First-principles data

Electrons in BaMgSi (P4/nmm) was studied in r2SCAN + spin-orbit coupling (remark: The undoped crystal's own electrons and holes change the coefficient by 10 μV/K or more up to 10²⁰ per cm³ at 300 K, up to 10²⁰ at 600 K and up to 10²⁰ at 900 K, and the second set's often at heavier doping and lower temperature too. Those values, of which some even have their sign reversed, hang on the overlap, and on giving electrons and holes the same relaxation time. r2SCAN can close a real gap. HSE06 gives these bands no gap), where its Seebeck coefficient at 600 K (doping 1e+18 per cm³) equals 18 μV/K, its Seebeck coefficient at 600 K (doping 1e+19 per cm³) equals 18 μV/K, its Seebeck coefficient at 600 K (doping 1e+20 per cm³) equals 12 μV/K and its Seebeck coefficient at 600 K (doping 1e+21 per cm³) equals -36 μV/K.

Within r2SCAN + spin-orbit coupling, free holes in hexagonal Y$_2$O$_2$(CN$_2$) (P6$_3$/mmc, #194) is found to have a Seebeck coefficient at 600 K (doping 1e+18 per cm³) of 799 μV/K, a Seebeck coefficient at 600 K (doping 1e+19 per cm³) of 600 μV/K, a Seebeck coefficient at 600 K (doping 1e+20 per cm³) of 402 μV/K and a Seebeck coefficient at 600 K (doping 1e+21 per cm³) of 206 μV/K.

Within HSE06 + spin-orbit coupling, n-type carriers in orthorhombic CsCuS$_4$ (P2$_1$2$_1$2$_1$, #19) is found to have a Seebeck coefficient at 600 K (doping 1e+18 per cm³) of -770 μV/K, a Seebeck coefficient at 600 K (doping 1e+19 per cm³) of -571 μV/K, a Seebeck coefficient at 600 K (doping 1e+20 per cm³) of -372 μV/K and a Seebeck coefficient at 600 K (doping 1e+21 per cm³) of -168 μV/K.

Within r2SCAN + spin-orbit coupling, free holes in β-HfMo$_2$O$_8$ (C2/c, #15) is found to have a Seebeck coefficient at 600 K (doping 1e+18 per cm³) of 810 μV/K, a Seebeck coefficient at 600 K (doping 1e+19 per cm³) of 611 μV/K, a Seebeck coefficient at 600 K (doping 1e+20 per cm³) of 413 μV/K and a Seebeck coefficient at 600 K (doping 1e+21 per cm³) of 218 μV/K.

Within r2SCAN + spin-orbit coupling, n-type carriers in triclinic C$_{10}$H$_{12}$O$_{14}$Y$_2$ (P-1, #2) (remark: The electrons are so heavy that they may hop rather than move in bands, which the calculation assumes) is found to have a Seebeck coefficient at 600 K (doping 1e+18 per cm³) of -748 μV/K, a Seebeck coefficient at 600 K (doping 1e+19 per cm³) of -549 μV/K, a Seebeck coefficient at 600 K (doping 1e+20 per cm³) of -350 μV/K and a Seebeck coefficient at 600 K (doping 1e+21 per cm³) of -136 μV/K.

N-type carriers in orthorhombic Mg$_3$(BO$_3$)$_2$ (Pnnm, #58) was studied in r2SCAN + spin-orbit coupling, where its Seebeck coefficient at 600 K (doping 1e+18 per cm³) equals -483 μV/K, its Seebeck coefficient at 600 K (doping 1e+19 per cm³) equals -288 μV/K and its Seebeck coefficient at 600 K (doping 1e+20 per cm³) equals -116 μV/K.

N-type carriers in tetragonal Y$_2$Cu$_2$O$_2$TeSe (P4mm, #99) was studied in HSE06 + spin-orbit coupling, where its Seebeck coefficient at 600 K (doping 1e+18 per cm³) equals -454 μV/K, its Seebeck coefficient at 600 K (doping 1e+19 per cm³) equals -262 μV/K, its Seebeck coefficient at 600 K (doping 1e+20 per cm³) equals -117 μV/K and its Seebeck coefficient at 600 K (doping 1e+21 per cm³) equals -96 μV/K.

Electrons in NaPTeO5 (P-1) was studied in r2SCAN + spin-orbit coupling, where its Seebeck coefficient at 600 K (doping 1e+18 per cm³) equals -691 μV/K, its Seebeck coefficient at 600 K (doping 1e+19 per cm³) equals -493 μV/K, its Seebeck coefficient at 600 K (doping 1e+20 per cm³) equals -297 μV/K and its Seebeck coefficient at 600 K (doping 1e+21 per cm³) equals -115 μV/K.

N-type carriers in FeSi-type PtGa was studied in r2SCAN + spin-orbit coupling (remark: The undoped crystal's own electrons and holes change the coefficient by 10 μV/K or more up to 10²¹ per cm³ at 300 K, up to 10²¹ at 600 K and up to 10²¹ at 900 K, and the second set's often at heavier doping and lower temperature too. Those values, of which some even have their sign reversed, hang on the overlap, and on giving electrons and holes the same relaxation time. HSE06 gives these bands no gap), where its Seebeck coefficient at 600 K (doping 1e+18 per cm³) equals 30 μV/K, its Seebeck coefficient at 600 K (doping 1e+19 per cm³) equals 30 μV/K, its Seebeck coefficient at 600 K (doping 1e+20 per cm³) equals 29 μV/K and its Seebeck coefficient at 600 K (doping 1e+21 per cm³) equals 20 μV/K.

Within r2SCAN + spin-orbit coupling, n-type carriers in monoclinic CaY$_2$Te$_4$ (P2/m, #10) (remark: The undoped crystal's own electrons and holes change the coefficient by 10 μV/K or more up to 10¹⁹ per cm³ at 900 K, and the second set's often at heavier doping and lower temperature too. Those values hang on the gap, and on giving electrons and holes the same relaxation time. r2SCAN usually makes a gap too narrow. HSE06 gives these bands a gap of 0.90 eV) is found to have a Seebeck coefficient at 600 K (doping 1e+18 per cm³) of -538 μV/K, a Seebeck coefficient at 600 K (doping 1e+19 per cm³) of -350 μV/K, a Seebeck coefficient at 600 K (doping 1e+20 per cm³) of -179 μV/K and a Seebeck coefficient at 600 K (doping 1e+21 per cm³) of -65 μV/K.

N-type carriers in monoclinic GaNbO$_4$ (C2/m, #12) was studied in HSE06 + spin-orbit coupling, where its Seebeck coefficient at 600 K (doping 1e+18 per cm³) equals -729 μV/K, its Seebeck coefficient at 600 K (doping 1e+19 per cm³) equals -531 μV/K, its Seebeck coefficient at 600 K (doping 1e+20 per cm³) equals -334 μV/K and its Seebeck coefficient at 600 K (doping 1e+21 per cm³) equals -147 μV/K.

Free holes in monoclinic Mg$_2$CdO$_3$ (Cc, #9) was studied in HSE06 + spin-orbit coupling, where its Seebeck coefficient at 600 K (doping 1e+18 per cm³) equals 803 μV/K, its Seebeck coefficient at 600 K (doping 1e+19 per cm³) equals 605 μV/K, its Seebeck coefficient at 600 K (doping 1e+20 per cm³) equals 407 μV/K and its Seebeck coefficient at 600 K (doping 1e+21 per cm³) equals 211 μV/K.

Electrons in LiBiF6 (R-3) was studied in r2SCAN + spin-orbit coupling, where its Seebeck coefficient at 600 K (doping 1e+18 per cm³) equals -621 μV/K, its Seebeck coefficient at 600 K (doping 1e+19 per cm³) equals -423 μV/K, its Seebeck coefficient at 600 K (doping 1e+20 per cm³) equals -232 μV/K and its Seebeck coefficient at 600 K (doping 1e+21 per cm³) equals -82 μV/K.

Within HSE06 + spin-orbit coupling, free holes in monoclinic Sr$_2$Zr$_3$O$_8$ (C2/m, #12) is found to have a Seebeck coefficient at 600 K (doping 1e+18 per cm³) of 787 μV/K, a Seebeck coefficient at 600 K (doping 1e+19 per cm³) of 589 μV/K, a Seebeck coefficient at 600 K (doping 1e+20 per cm³) of 392 μV/K and a Seebeck coefficient at 600 K (doping 1e+21 per cm³) of 202 μV/K.

N-type carriers in stannite Cu$_2$ZnGeSe$_4$ (I-42m, #121) was studied in r2SCAN + spin-orbit coupling (remark: The undoped crystal's own electrons and holes change the coefficient by 10 μV/K or more up to 10¹⁸ per cm³ at 300 K, up to 10¹⁹ at 600 K and up to 10²⁰ at 900 K, and the second set's often at heavier doping and lower temperature too. Those values hang on the gap, and on giving electrons and holes the same relaxation time. r2SCAN usually makes a gap too narrow. HSE06 gives these bands a gap of 0.73 eV), where its Seebeck coefficient at 600 K (doping 1e+18 per cm³) equals -107 μV/K, its Seebeck coefficient at 600 K (doping 1e+19 per cm³) equals -160 μV/K and its Seebeck coefficient at 600 K (doping 1e+20 per cm³) equals -117 μV/K.

Within HSE06 + spin-orbit coupling, electrons in CuP10 (P-1) is found to have a Seebeck coefficient at 600 K (doping 1e+18 per cm³) of -620 μV/K, a Seebeck coefficient at 600 K (doping 1e+19 per cm³) of -422 μV/K, a Seebeck coefficient at 600 K (doping 1e+20 per cm³) of -228 μV/K and a Seebeck coefficient at 600 K (doping 1e+21 per cm³) of -61 μV/K.